MACE-MPA-0 (machine-learned potential) gives Ir3Co (space group #166) a formation energy of 0.0 eV/atom. rev-vdW-DF2 predicts that the (100) face of BaGa3Al (space group #107) (13.6-Å-thick slab) has a work function of 3.6 eV. r2SCAN meta-GGA gives the (110) face of BaMgGe (space group #198) (15.3-Å-thick slab) a theoretical band gap of 0.4 eV. HSE06 hybrid DFT gives Mg3PdAl3SnGe (space group #174) a bulk modulus of 74 GPa.